When layered hexagonal (held flat) Zn0.67Mg0.33O with uncompensated vacancies on 6.25% of the O sites (cell and ions relaxed to zero stress, single Zn₃₂Mg₁₆O₄₅ SQS cell) is calculated with r²SCAN+rVV10 (remark: not checked against measurements), the lattice constant a is 3.400 Å and the lattice constant c is 4.354 Å.
We ran r²SCAN-D4//PBE0-D3(BJ) on the gas-phase reaction Sn(OMe)2 → Sn(OMe) + OMe (remark: not checked against measurements) and found that its bond dissociation enthalpy at 298 K is 325.0 kJ/mol.
We ran PBE0-D3(BJ)//ωB97X-D3(BJ) on the gas-phase ion-pair formation e⁻ + InCl2(NEt2) → InCl(NEt2)⁺ + Cl⁻ + e⁻ (remark: not checked against measurements) and found that its thermochemical threshold energy at 0 K is 6.99 eV.
When a freestanding 1.14-nm-diameter nanowire oriented along the [21̄1̄0] direction of TaN (No. 187) (28 atoms per unit cell, composition Ta₁₄N₁₄, T = 300 K, transport along the wire axis) is calculated with PBEsol on rescaled r²SCAN geometries (remark: not checked against measurements), the ballistic conductance (Fermi level shifted by -0.2 eV) is 7.24 G₀, the ballistic conductance (Fermi level shifted by -0.1 eV) is 6.70 G₀, the ballistic conductance (Fermi level shifted by +0.1 eV) is 6.15 G₀ and the ballistic conductance (Fermi level shifted by +0.2 eV) is 6.83 G₀.
We ran r²SCAN+rVV10 on the reaction Zr-O + H2O → Zr-OH + H-O of one molecule with one Zr-O bond in ZrSiO₄ (amorphous) (attack at Zr 6-fold coordinated by O, leaving O 3-fold coordinated by Zr at 92° and 159° to the reacting bond, one 2.02 Å bond chosen for low product energy) (remark: a learned potential made the glass; other bonds change too; the attacked bond doesn't fully break) and found that its zero-point correction to the reaction energy (from the free gas and the empty glass) is 0.11 eV.
We ran HSE06 (relaxed in HSE06) on Cl on O's site in amorphous In-Ga-Zn oxide (In:Ga:Zn = 5:1:6) (remark: a learned potential made the glass; not checked against measurements) and found that its standard deviation over sites of the reaction energy of filling the O vacancy (from ½Cl2, charge 0 when empty and +1 when filled, Fermi level at the conduction band minimum) is 0.51 eV and its standard deviation over sites of the reaction energy of filling the O vacancy (from ½Cl2, charge +2 when empty and +1 when filled, Fermi level at the conduction band minimum) is 0.28 eV.
We ran r2SCAN meta-GGA on an O atom (bonded to 1 Ga and 2 Zn; 3.35 Å from the defect) at interstitial H (charge -1; as H on metal; nearest metals Zn at 1.5 Å, In at 2.0 Å, In at 3.3 Å, Zn at 3.6 Å and In at 3.7 Å) in a-InGaZnO (In:Ga:Zn = 1:1:2) (remark: such values missed their lab check; a learned potential made the glass; usually not the lowest form at this charge; includes a lasting rearrangement of the glass) and found that its quadrupole coupling C_Q of ¹⁷O is 6.54 MHz and its field-gradient asymmetry η is 0.20.
When TiB (Pnma) is calculated with r2SCAN meta-GGA (remark: not checked against measurements), the ballistic conductance per area (across the (001) plane) is 0.557 ×10¹⁵ S/m², the ballistic conductance per area (across the (100) plane) is 0.509 ×10¹⁵ S/m², the ballistic conductance per area (across the (010) plane) is 1.02 ×10¹⁵ S/m², the ballistic conductance per area (across the (110) plane) is 0.941 ×10¹⁵ S/m², the ballistic conductance per area (across the (101) plane) is 0.532 ×10¹⁵ S/m² and the ballistic conductance per area (across the (011) plane) is 0.896 ×10¹⁵ S/m².
When the SiFN(CH₃)₂_ads → SiN(CH₃)₂_ads + F_ads step on the Ru/Si-terminated surface of CsCl-type RuSi(110) is calculated with r²SCAN+rVV10//rev-vdW-DF2 (remark: not checked against measurements), the reaction energy (each species adsorbed separately) is 0.78 eV.
We ran HSE06 ΔSCF on r²SCAN+rVV10 geometries on a surface Y atom (bonded to 5 O; 1.4 Å below the adsorbate-free surface's top heavy atom) beside the adsorbed product of the step O-H* + HfCl4 → O-HfCl3* + HCl on (111) facet of Y₂O₃ in the bixbyite structure, hydroxylated to 3.1 bridging OH per nm² (θ = 0.52 nm⁻²) (remark: its lab check passed, but had no case like this; its calibration, in a metal, may not carry over; the product may have lower forms; less sure for a transition metal in a compound) and found that its core-level Y 3d5/2 binding energy (from the vacuum level of the adsorbate-free surface, calibrated to one measured line) is 160.39 eV.
We ran RPBE-D3//r²SCAN+rVV10 on GaEt3 adsorbed on bare Si0.5Ge0.5(100), with buckled dimers (p(2×2)) (coverage 0.82 per nm², reacted: split into GaC4H10 (on Ge) and C2H5 (on Si), 1 Ga-C bond opened) (remark: the same calculation in r2SCAN+rVV10 missed its lab check; one random arrangement of the alloy; other products may be lower) and found that its reactive adsorption energy from the gas (negative if exothermic) is -2.37 eV.
We ran r2SCAN meta-GGA on an interstitial Ru atom in hydrogenated amorphous carbon (a-C:H) containing 36 at.% H (averaged over cells with only the lowest-energy site of each counted) (remark: not checked against measurements; the glass is a bond-switching model) and found that its transition level above valence band (+1/0) is 0.62 eV and its transition level above valence band (0/-1) is 1.99 eV.
When Ge–Si bond oxidation by peracetic acid in water (GeHF₂–SiH₃ cluster model of SiGe) (stepwise oxidative pathway, 1 M etchant, 3 added explicit waters) is calculated with ωB97M-V/C-PCM//B3LYP-D4 (remark: this method missed its lab check), the Gibbs energy of the reactant complex relative to the separated reactants (25 °C) is 19.6 kJ/mol, the Gibbs energy of the intermediate relative to the separated reactants (with the bond whole, 25 °C) is 77.5 kJ/mol, the Gibbs energy of the second transition state relative to the separated reactants (2 Ge-O bonds form, Ge-Si breaks, O-O breaks and 2 H transfers, 25 °C) is 86.9 kJ/mol and the Gibbs energy of the product complex relative to the separated reactants (25 °C) is -434.8 kJ/mol.
We ran HISS on the F dopant at the O site of amorphous Ga-Zn-O with cation ratio Ga:Zn = 1:5 (site: O, original coordination: 4 Zn (1.90, 1.95, 1.99, 2.06 Å)) (remark: a learned potential made the glass; not checked against measurements; one site in one model) and found that its reaction energy of filling the O vacancy (negative if favourable) (from ½F2, charge 0 when empty and +1 when filled, Fermi level at the conduction band minimum) is -3.99 eV and its reaction energy of filling the O vacancy (negative if favourable) (from ½F2, charge +2 when empty and +1 when filled, Fermi level at the conduction band minimum) is -5.39 eV.
We ran r²SCAN+rVV10 on a shorted metal-ferroelectric-metal structure of Pca2_1 HfO₂(001) with Mo(110) as top and bottom electrodes (8-cation-layer film, bcc-Mo strained to the film lattice, abrupt monodomain model, polarization referenced to the cubic fluorite phase) (remark: this method missed its lab check; includes any change in the interface's bonding) and found that its change in the electron barrier on polarization switching (pointing away from the electrode minus toward it) is -0.23 eV, its change in the electron barrier on polarization switching (pointing away from the electrode minus toward it, scaled to a thick film) is -0.21 eV and its effective screening length is -0.017 Å.
We ran LAK on MgZr2 (R-3m) (r2SCAN structure) and found that its product ρλ of resistivity and mean free path (constant mean free path, along a) is 14.7 ×10⁻¹⁶ Ω m², its product ρλ of resistivity and mean free path (constant mean free path, along c) is 108 ×10⁻¹⁶ Ω m² and its product ρλ of resistivity and mean free path (constant mean free path, from the conductivity's mean over directions) is 20.6 ×10⁻¹⁶ Ω m².